We ran r2SCAN meta-GGA on PdCo2Te4 [Fd-3m, No. 227] and found that its number of electrons in occupied 3d states per Co atom is 8.0, its occupied Co 3d band centre relative to EF is -1.64 eV, its number of electrons in occupied 4d states per Pd atom is 9.3, its occupied Pd 4d band centre relative to EF is -2.95 eV, its number of electrons in occupied 5s states per Te atom is 1.8 and its occupied Te 5s band centre relative to EF is -11.77 eV.
We ran r2SCAN+rVV10 on Y2SnTe [P4/mmm] and found that its number of electrons in occupied 5s states per Te atom is 1.6, its occupied Te 5s band centre relative to EF is -12.37 eV, its number of electrons in occupied 5p states per Te atom is 4.5 and its occupied Te 5p band centre relative to EF is -4.06 eV.